First-principles data

compound; system; theory; remark; hole capture barrier Eb (classical, CCD, initial charge state q = 0) [eV]
baddeleyite-type hafnium(IV) oxide; Hf-site Re, net spin 2 μB at charge +1 and 3 μB at charge 0; HISS; "a lower electronic state was found; the host also self-traps holes; from an extrapolated curve; such barriers missed their lab check, and real ones can be far lower"; 0.79